Simulation summary

At the harmonic transition-state theory on optB88-vdW//rev-vdW-DF2 level, the reaction Ni(EtCp)* → Ni(cyclo[C(CHCH3)CHCHCHCH])* + H* on Ni/Si-terminated NiSi(010) (axes b < a < c) (remark: the same calculation in rev-vdW-DF2 missed its lab check on barriers; a bond is so stretched that an adsorbate may be little more than its pieces; the barrier may be too low, as DFT didn't follow the whole path) shows a log10 of the reverse rate constant in s⁻¹ at 300 °C, per site at unit coverages of 4.4.

According to PW6B95-D3(BJ)//ωB97X-D3(BJ), HfH₂(CH₃O)₂ + H₂ → HfH₃(CH₃O) + CH₃OH (gas-phase protonolysis) (remark: the same calculation in ωB97M-V missed its lab check on activation energies; the saddle lies below the separated products) has an enthalpy barrier at 298 K with respect to the free reactants on the singlet potential energy surface of 140.7 kJ/mol.